{"formula": "gas-phase reaction AlH2(EtCp) → AlH + cyclo[C(CH2CH3)CHCH2CHCH]", "xc": "CCSD(T)//PBE0-D3(BJ)", "remark": "the same calculation in ωB97M-V missed its lab check on main-group barriers; a bond opens before this saddle, over an unknown barrier", "enthalpy barrier at 298 K for one step [kJ mol⁻¹]": 196.3}
{"formula": "missing O atom near the interface of a SiO2 film on Si(110)", "case": "4.7 Å into the amorphous SiO2 from interface 2, at a site bonded to 2 Si", "xc": "HISS", "remark": "one site in one model; a metastable level in HSE06; the same calculation in HSE06 missed its lab check", "thermodynamic transition level ε(+2/+1) relative to the Si valence band maximum [eV]": 0.75}
{"formula": "an isolated pair of neutral Sr and W atoms", "case": "lowest electronic state found, spin-unrestricted", "xc": "scalar-relativistic Hartree-Fock", "remark": "unlike r2SCAN's", "N↑ − N↓ at 0.35 Å separation": 2, "N↑ − N↓ at 1.5 Å separation": 2, "N↑ − N↓ at 1.6 Å separation": 2, "N↑ − N↓ at 1.8 Å separation": 4, "N↑ − N↓ at 2 Å separation": 6, "N↑ − N↓ at 2.2 Å separation": 6}
{"formula": "splitting of a free SnF3 molecule into neutral SnF2 and F fragments", "xc": "r2SCAN-D4//ωB97X-D3(BJ)", "remark": "not checked against measurements", "bond cleavage energy at 0 K [eV]": 2.79}
{"formula": "dissociation of Al(CH3CH(CH2)CH3)2Cl* into Al(CH3CH(CH2)CH3)2* and Cl* on Al/Ni-terminated NiAl(110)", "xc": "optB88-vdW//rev-vdW-DF2", "remark": "this method puts whole depositions too far uphill", "surface reaction energy ΔE, each adsorbate in its own cell [eV]": 0.24}
{"formula": "free-standing wz-GaN(11-20) (bulk space group P6_3mc, thickness of 7 cation layers)", "case": "bare", "xc": "r2SCAN+rVV10", "remark": "the same calculation in HSE06 missed its lab check; the k-mesh can miss a band edge", "IE from the bulk valence band edge (two-face mean) [eV]": 6.12}
{"formula": "TiO2 crystallized in the anatase phase", "case": "(001) film at -0.5% biaxial strain, space group I41/amd, the ideal anatase cell's axes a ≤ b, single domain at 0 K and fixed strain", "xc": "PBEsol", "remark": "the same calculation in r2SCAN+rVV10 missed its lab check", "through-thickness large-signal dielectric constant κ for a ±1 MV/cm field swing": 29.7, "out-of-plane induced polarization at 1 MV/cm [μC/cm2]": 2.54, "energy density ∫E dP on charging to 1 MV/cm along the surface normal [J/cm³]": 1.27}
{"formula": "Ru(0001), with a full layer of H in fcc hollows", "case": "Zr atom (in C11H24N3Zr, which has no bond to the surface; bonded to 3 N and 5 C) of reacted ZrCp(NMe2)3 (turned into C11H24N3Zr (with H from the slab, with no bond to the surface)), coverage 0.99 per nm²", "xc": "RPBE ΔSCF on r2SCAN+rVV10 geometries", "remark": "its lab check passed, but had no case like this; its calibration, in a metal, may not carry over; other products may be lower; a charge-transfer final state, so the main line may lie higher; less sure for a transition metal in a compound", "E_B(Zr 3d5/2) (E_F = 0, calibrated to one experimental line) [eV]": 181.09}
{"formula": "one Bi atom on free-standing monolayer 1H-WS2 with one W vacancy", "case": "at the transition state for passing through", "xc": "r2SCAN+rVV10", "absolute out-of-plane displacement from the sheet mid-plane [Å]": 1.70, "Bader charge on the Bi atom [e]": 1.00, "Hirshfeld magnetic moment of Bi [Bohr magnetons]": 0.53, "total magnetization [Bohr magnetons]": 3, "shortest Bi–S interatomic distance [Å]": 2.52, "E_def of the sheet [eV]": 2.11}
{"formula": "gas-phase ion-pair formation e⁻ + Si2H5(NiPr2) → SiH3SiH2NCH(CH3)2⁺ (rearranged) + iPr⁻ + e⁻", "case": "parent molecule: (diisopropylamino)disilane", "xc": "CCSD(T)//ωB97X-D3(BJ)", "remark": "not checked against measurements", "thermodynamic threshold energy at 0 K [eV]": 8.36}
{"formula": "Pd2Al", "sg": "Pnma", "case": "r2SCAN structure, axes b < a < c", "xc": "r²SCAN", "ballistic conductance per unit area across the (111) plane [×10¹⁵ S/m²]": 0.597}
{"formula": "free-standing (111)-cut slab of CaF₂-type CeO2 (Fm-3m) containing 5 cation planes", "case": "with 1 × (O replaced by 2 F) on each face per 51 Å² cell", "xc": "r2SCAN+rVV10", "remark": "not checked against measurements", "cation sublattice layer spacing L1–L2 (L1 at the surface, both faces averaged) [Å]": 3.125, "cation sublattice layer spacing L2–L3 (L1 at the surface, both faces averaged) [Å]": 3.136}
{"formula": "a Ga vacancy with added H near the interface of amorphous SiO2 on amorphous InGaZnO4", "case": "2.6 Å into the amorphous InGaZnO4 from interface 1", "xc": "HSE06", "remark": "one site in one model; a metastable level; includes a wider rearrangement of the stack; this method missed its lab check", "E_t − E_v (-1/-2), a-InGaZnO4 [eV]": 1.30}
{"formula": "conversion of adsorbed BH3 and adsorbed fluorine into adsorbed BH2 and adsorbed HF on Ir(111)", "xc": "optB88-vdW//rev-vdW-DF2", "remark": "not checked against measurements", "surface reaction energy ΔE, each adsorbate in its own cell [eV]": 0.10}
{"formula": "a-Al2O3 with a surface OH coverage of 7.2 per nm²", "case": "reaction MoCl5 → MoCl4* + Cl* at a full inhibitor layer of iodoethane (bound by EtI + H* → C2H5* + HI; 4.5 per nm²), less one molecule per cell,, 1.11 nm² cell, gas at 10 Pa", "xc": "transition-state theory on optB88-vdW//r2SCAN+rVV10", "remark": "not checked against measurements; a higher saddle may lie on the way; an unconfirmed saddle; one patch of a glass that a learned potential made; the slab has a lower form; with estimated vibrations", "Arrhenius activation energy of the reaction from the adsorbed state at 400 °C [eV]": 0.49, "log10 of the rate constant from the adsorbed state in s⁻¹ at 400 °C": 8.4, "lg(r_f / s⁻¹) per site, reverse reaction excluded, T = 400 °C": 1.4}
{"formula": "P_Se point defect in suspended monolayer 1T-ZrSe2", "xc": "r2SCAN+rVV10", "most stable charge state for E_F at midgap [e]": -1}
{"formula": "H atom transfer from adsorbed SiHCl3 to the Si-terminated Mo5Si3(110) surface, leaving SiCl3*", "xc": "optB88-vdW//rev-vdW-DF2", "remark": "not checked against measurements", "surface reaction energy ΔE, each adsorbate in its own cell [eV]": -1.19}
{"formula": "cyclopentadiene molecule adsorbed on the (111) face of nickel", "xc": "r2SCAN+rVV10//rev-vdW-DF2", "remark": "the same calculation in rev-vdW-DF2 missed its lab check on binding energies", "adsorption free energy in the harmonic approximation at 200 °C and 10 Pa [eV]": -0.56, "adsorption free energy in the harmonic approximation at 300 °C and 10 Pa [eV]": -0.29, "adsorption free energy in the harmonic approximation at 400 °C and 10 Pa [eV]": -0.02}
{"formula": "Si", "case": "C_Si-Cl_i pair, charge -1, Cs but nearly C3v symmetry, local vibrational mode: the 3rd highest of 3, mainly a stretch of Si-Cl", "xc": "PBEsol at r2SCAN's lattice", "harmonic vibrational frequency (64-site supercell, single k-point) [1/cm]": 520}
{"formula": "amorphous In-Ga-Zn oxide (In:Ga:Zn = 5:1:3)", "case": "O atom (bonded to 3 In and 1 Ga at 1.92 to 2.41 Å), defect-free, quenched sample 3", "xc": "r²SCAN", "remark": "such values missed their lab check; a learned potential made the glass", "oxygen-17 quadrupolar coupling C_Q [MHz]": -2.06, "electric field gradient asymmetry parameter": 0.36}
{"formula": "Pd3In", "sg": "Pm-3m", "xc": "r2SCAN + Boltzmann transport", "remark": "this method missed its lab check", "carrier mean free path of the electrons at 295 K, as the ρλ product over the electron-phonon resistivity [nm]": 10.0, "current-weighted electron MFP at 295 K [nm]": 13.0}
{"formula": "(111) rs-MgO/rs-BeO SL", "case": "3 and 1 cation planes in turn, stress-free, space group C2/m", "xc": "r2SCAN+rVV10", "remark": "not checked against measurements; the rock-salt cell is probably only metastable", "effective co-ordination number of beryllium": 3.4, "maximum displacement d_max of Be from its ideal site [Å]": 1.07, "maximum displacement d_max of O from its ideal site [Å]": 0.49}
{"formula": "single Si atom adsorbed on a suspended 2H-WS2 monolayer", "xc": "HSE06", "remark": "not checked against measurements", "formation energy when neutral (from diamond-structure Si) [eV]": 3.61}
{"formula": "clean Si(001)-2×1, with its top layer of As", "case": "neutral C atom on Si's site, 2.36 nm² cell", "xc": "rev-vdW-DF2//r2SCAN+rVV10", "remark": "r2SCAN+rVV10 missed its lab check", "ΔE_seg (L9 → L2), <0 favourable [eV]": 0.57, "layer-9-to-layer-3 segregation energy, inter-row position, negative values favour segregation [eV]": 0.54, "E_seg, 9th → 3rd layer, under a dimer row (negative if favorable) [eV]": -0.82, "fourth-layer segregation energy between the dimer rows, referenced to the ninth layer, negative if favourable [eV]": 0.33, "energy change on moving the atom from the ninth to the fourth layer, beneath a dimer row [eV]": -0.50, "segregation energy from layer 9 to layer 6, negative if favorable [eV]": -0.03}